amorphous phase of InGaZnO4 (270 K/ps quench), O atom (bonded to 1 Ga and 3 Zn at 1.83 to 2.15 Å), defect-free, melt-quenched sample 8 by HSE06 on r²SCAN geometries (remark: such values missed their lab check; a learned potential made the glass) -> quadrupole coupling C_Q of ¹⁷O -3.25 MHz